formula, system, functional, remark, result
isolated neutral H–Zn diatomic system, "lowest electronic state found, relative to the separated-atom limit", scalar-relativistic ωB97M-V, not checked against measurements, interatomic potential at 0.6 Å 36.31 eV; interatomic potential at 0.7 Å 21.55 eV; interatomic potential at 0.8 Å 12.77 eV; interatomic potential at 0.9 Å 7.326 eV; interatomic potential at 1 Å 3.894 eV; interatomic potential at 1.1 Å 1.745 eV
isolated neutral H–Ag diatomic system, "lowest electronic state found, relative to the separated-atom limit", scalar-relativistic Hartree-Fock, not checked against measurements, interatomic potential at 0.25 Å 617.5 eV; interatomic potential at 0.3 Å 421.9 eV; interatomic potential at 0.35 Å 294.1 eV; interatomic potential at 0.4 Å 207.5 eV; interatomic potential at 0.45 Å 148.0 eV; interatomic potential at 0.5 Å 106.8 eV
isolated neutral Li–W diatomic system, "lowest electronic state found, relative to the separated-atom limit", scalar-relativistic CCSD(T), not checked against measurements, interatomic potential at 0.125 Å 9297.0 eV; interatomic potential at 0.15 Å 6629.1 eV; interatomic potential at 0.2 Å 3660.3 eV; interatomic potential at 0.25 Å 2216.5 eV; interatomic potential at 0.3 Å 1444.7 eV; interatomic potential at 0.35 Å 988.0 eV
an isolated pair of neutral N and Rh atoms, "lowest electronic state found, relative to the separate atoms", scalar-relativistic MP2, "not checked against measurements; far from CCSD(T), as second order isn't enough", interatomic potential at 1.3 Å -1.234 eV; interatomic potential at 1.4 Å -4.240 eV; interatomic potential at 1.5 Å -5.665 eV